| crystal | case | theory | remark | isotropic hyperfine parameter a(⁶⁹Ga) [MHz] | dipolar hyperfine coupling T(⁶⁹Ga) (A∥ = A_iso + 2T) [MHz] |
|---|---|---|---|---|---|
| wurtzite gallium(III) nitride | Mg atom occupying a Ga lattice site adjacent to a Ca atom occupying a Ga lattice site, charge -1, spin 1/2, about Cs symmetry, nucleus: Ga with 4 N at 1.93 to 1.95 Å, 4.65 Å from the atom with the most spin, mean of 2 alike | DD-PBE0 on HSE06 geometries | the isotropic part lacks core polarization | -1.02 | 2.70 |